According to PBEsol ΔSCF on r2SCAN+rVV10 geometries, a surface Co atom (bonded to 9 Co, and to Ti of the adsorbate; 0.2 Å below the adsorbate-free surface's top heavy atom) beside intact adsorbed TiCl4 on clean Co(0001) (adsorbate coverage of 1.19 per nm²) (remark: its lab check passed, but had no case like this; about the mean of a spin-split line) has a binding energy offset of the cobalt 2p3/2 photoemission peak from the substrate's own peak of 0.14 eV.